Calculated properties

We ran LAK on r2SCAN geometries on a Zn atom (bonded to 4 O; 3.44 Å from the defect) at interstitial H (charge -1; as H on metal; nearest metals Zn at 1.6 Å, Zn at 1.7 Å, Zn at 3.2 Å, Zn at 3.2 Å and Zn at 3.2 Å) in amorphous Ga-Zn mixed oxide with a molar Ga-to-Zn ratio of 1:5 (remark: such values missed their lab check; a learned potential made the glass; usually not the lowest form at this charge) and found that its ⁶⁷Zn quadrupolar coupling constant C_Q is -14.6 MHz.
When the gas-phase reaction TaEt5 + H2O → TaEt4(OH) + C2H6 is calculated with CCSD(T)//PBE0-D3(BJ) (remark: not checked against measurements; the barrier from the reactants' complex may be much higher), the enthalpy of activation, ΔH‡, at T = 298 K for a single step, with separated reactants as the zero of enthalpy is 16.6 kJ mol⁻¹.
We ran DD-PBE0 on an interstitial N2 molecule in 4:1:1 amorphous In-Ga-Zn oxide (ratio In:Ga:Zn) (next to a void, where at charge 0 it settles as molecular N2, both N atoms lacking metal bonds, Fermi level at the bottom of the conduction band, N2 gas as the reference state) (remark: a learned potential made the glass; not checked against measurements; without dispersion; one site in one model) and found that its defect formation energy, q = 0 is 1.44 eV.
When a Zn atom occupying a Si lattice site (Zn_Si) in quartz (silicon dioxide) (P3_221) (μ_tot(q = +2) = 2 μB, μ_tot(q = +1) = 1 μB) is calculated with DD-r2SCAN (remark: it has rearranged away from the named sites; the same atoms are lower as another defect; the spin is unsure), the transition level ε(+2/+1) measured from the VBM is 1.94 eV and the transition level ε(+2/+1) measured down from the CBM is 8.64 eV.
We ran GGA-PBEsol on a single Cu adatom at a close-packed step on Cu(100) with Ti in every other edge site (remark: the added element's arrangement is assumed) and found that its distance to the nearest Cu atom at the step's foot is 2.38 Å, its Bader net atomic charge at the bottom of the step is -0.07 e and its Hirshfeld local magnetic moment magnitude at the bottom of the step is 0.01 μ_B.
When electron ionization of gaseous Fe(CO)4(PH3) with neutral loss of Fe(CO)3(PH3) to leave CO⁺ and 2 free electrons is calculated with r2SCAN-D4//ωB97X-D3(BJ) (remark: not checked against measurements; the double hybrid and the other functionals disagree; a ground state's spin is unsure), the thermochemical reaction threshold ΔE(0 K) is 15.72 eV.
When the gas-phase oxidative addition Ir(MeCp) + HCl → IrH(MeCp)Cl is calculated with ωB97X-D3(BJ), the first reactant's Hirshfeld charge on iridium is 0.03 e, the bond distance d(Cl–H) (reactant 2, reacting bond) is 1.28 Å, the MBO(Cl–H) for the reacting bond in the second reactant is 0.99 and the chlorine partial charge in reactant 2 (Hirshfeld scheme) is -0.13 e.
When a F atom occupying an O lattice site (F_O) in o-hafnium dioxide (Pca2_1) (charge 0, spin 1/2, on the O site with 3 Hf at a mean 2.10 Å, about C1 symmetry, nucleus: F with 3 Hf at 2.19 to 2.28 Å and 1 O at 2.49 Å, part of the defect, 2.19 Å from the atom with the most spin) is calculated with HSE (remark: this charge is never the stable one; the electron may be partly the host's own; in a test radical the isotropic part was over 25% off the all-electron value), the smallest-magnitude ¹⁹F HFC tensor principal component is 2.28 MHz, the ¹⁹F principal hyperfine coupling constant (intermediate in magnitude) is -6.94 MHz, the ¹⁹F principal hyperfine coupling constant (largest in magnitude) is -8.21 MHz and the core spin-polarization component of the ¹⁹F isotropic HFCC is 0.04 MHz.